DFT results

With r2SCAN+rVV10, we obtain for t-Hf₀.₅Zr₀.₅O₂:Mg (P42/nmc) with 3.12% Mg on the cation sublattice and 1.56% charge-compensating V_O on the O sublattice (epitaxial constraint: polar phase (111), biaxial strain +2%, orientation of lowest energy for this phase, 1 SQS, Zr₁₆Hf₁₅MgO₆₃) (remark: the tetragonal cell is distorted, and is tetragonal only on average) an ECN of Mg of 5.0, a mean bond length around Mg of 2.072 Å, an ECN of Hf of 6.5, a mean bond length around Hf of 2.131 Å, an ECN of Zr of 6.4 and a mean bond length around Zr of 2.143 Å. With DLPNO-CCSD(T)/CBS//B3LYP-D4 plus ωB97M-V/SMD solvation, we obtain for the reaction SiH₂(CH₃)(SiH₂OH) + H₂O₂ → SiH₂(CH₃)(OSiH₂OH) + H₂O in aqueous solution (1 M undissociated species in pure water, implicit solvent only) (remark: checked against only a few measurements) a change in Gibbs energy on reaction at 25 °C of -559.2 kJ mol⁻¹. Calculations on PtAl (P2₁3) (0.2 atomic percent excess platinum) with r2SCAN + transition-state theory with r2SCAN vibrations (remark: this method missed its lab check on diffusion in compounds; a lower path may exist) yield a diffusion activation energy Q at 300 °C for net transport of entire formula units (not tracer diffusion) of 1.85 eV, a log10 D of whole formula units (D in cm²/s, net transport, not tracer) at 100 °C of -29.3, a log10 D of whole formula units (D in cm²/s, net transport, not tracer) at 300 °C of -20.4, a log10 D of whole formula units (D in cm²/s, net transport, not tracer) at 400 °C of -18.0, a D0(formula unit), net transport, not tracer of 8e-05 cm²/s and an activation volume for net-transport (non-tracer) diffusion of whole formula units of 0.83 atomic volumes. With DFT-PBEsol, we obtain for N at the (11-24)[1-100] symmetric tilt grain boundary of hcp Ru (A = 0.65 nm² per solute) (remark: the same calculation in r2SCAN missed its lab check) an E_seg,min (from a bulk Ru interstitial site, negative if bound) of -1.83 eV. Calculations on gaseous La(OMe)3 (name: trimethoxolanthanum) with ωB97X-D3(BJ) yield a center–ligand internuclear distance R(La–O) of 2.192 Å and an O–La–O interatomic angle of 117 degrees. Calculations on the S + Te system (two neutral atoms in free space) (CM-frame energies, classical scattering off the repulsive wall of the lowest electronic state found) with scalar-relativistic LDA (remark: not checked against measurements) yield an elastic momentum-transfer cross section Qm at 100 eV of 4.38 Å², an elastic momentum-transfer cross section Qm at 300 eV of 2.60 Å² and an elastic momentum-transfer cross section Qm at 1000 eV of 1.34 Å². With PBEsol (partly with r2SCAN force constants) + T-matrix and Boltzmann transport, we obtain for substitutional nitrogen in diamond-cubic germanium (Fd-3m) (charge state -1, free-carrier scattering neglected, defect concentration 1 × 10²⁰ cm⁻³, T = 300 K, RTA) (remark: the same calculation in r2SCAN missed its lab check on dopants that give free carriers; from a small supercell, whose images affect the defect strongly; the host's gap nearly or wholly closes in this functional; the force constants are rough) an upper cutoff frequency for 50% of the cumulative phonon thermal conductivity of 1.1 THz and a phonon mean-free-path threshold below which 50% of heat conduction occurs of 590 nm. Calculations on a hydroxyl's O at interstitial H (charge +1) in a-GaZnO (Ga:Zn = 2:1) with r2SCAN ΔSCF (remark: a learned potential made the glass; without the cell's charged background, about 0.2 eV higher per unit of positive charge; some sites include a lasting rearrangement of the glass) yield an avg. ΔBE(O 1s) (6 sites, vs. mean O BE of the defect-free film) of 1.28 eV, an O 1s core-level binding energy shift relative to the O average in the defect-free film (minimum over 6 sites) of 0.92 eV and an O 1s BE shift vs. the defect-free film's O mean (highest of 6 sites) of 1.76 eV.